Calculated properties

Task: estimate the ωB97M-V/SMD//B3LYP-D4 result for the Ti(OH)3-OTi(OH)3 cluster model of TiO2 at the second transition state of titanium–oxygen bond scission by H2PO4⁻ in aqueous medium (3 further explicit waters, etchant at 1 mol/L, a path on which the metal first binds the new group; at this point: Ti-O forms).
Answer: WBI of the Ti–O bond to the leaving group 0.92, IAO charge on the central Ti atom 1.48 e, leaving O atom charge (IAO) -0.73 e and Ti-O Wiberg bond order (forming bond) 0.05

Task: estimate the ωB97M-V/SMD//B3LYP-D4 result for the fourth transition state in the aqueous cleavage of the Ti-O bond of Ti(OH)3-OTi(OH)3 (a cluster model of TiO2) by H2O2 (keeping its O-O bond) (3 further explicit waters, etchant at 1 mol/L, a path on which the metal first binds the new group; at this point: H transfer).
Answer: WBI of the Ti–O bond to the leaving group 0.51, IAO charge on the central Ti atom 1.47 e and leaving O atom charge (IAO) -0.81 e

Task: estimate the ωB97M-V/SMD//B3LYP-D4 result for the first transition state in the aqueous cleavage of the Ti-O bond of Ti(OH)3-OTi(OH)3 (a cluster model of TiO2) by Cl⁻ (3 further explicit waters, etchant at 1 mol/L, a path on which the metal first binds the new group; at this point: Ti-Cl forms).
Answer: WBI of the Ti–O bond to the leaving group 0.62, IAO charge on the central Ti atom 1.50 e, leaving O atom charge (IAO) -0.79 e and Ti-Cl Wiberg bond order (forming bond) 0.12